DFT results

transition-state theory on ωB97M-V//r2SCAN+rVV10 run on a-SiO2 with an OH site density of 4.1 sites/nm², reaction O-H* + HfCl4 → O-HfCl3* + HCl at a full inhibitor layer of methanesulfonic acid (bound by MeSO3H + OH* → CH3SO3* + H2O; 3.4 per nm²), less one molecule per cell,, surface cell area 1.45 nm², p = 10 Pa (remark: not checked against measurements; one patch of a glass that a learned potential made; the slab has a lower form; with estimated vibrations) finished: log10(r_net / s⁻¹) per site at 150 °C, competing reactions neglected = 1.8, log10(r_net / s⁻¹) per site at 250 °C, competing reactions neglected = 3.4, log10(r_net / s⁻¹) per site at 350 °C, competing reactions neglected = 2.9